PBEsol ΔSCF on r2SCAN+rVV10 geometries run on clean (100) surface of copper, surface Cu atom (bonded to 8 Cu, and to C and Al of the adsorbate; 0.2 Å above the adsorbate-free surface's top heavy atom) beside the adsorbed product of the step AlMe3 → AlMe2* + Me*, coverage 0.99 per nm² (remark: its lab check passed, but had no case like this; the product may have lower forms) finished: core-level Cu 2p3/2 binding energy (from the Fermi level, calibrated to one measured line) = 932.70 eV, core-level Cu 2p3/2 binding-energy shift (relative to the substrate's own line) = -0.11 eV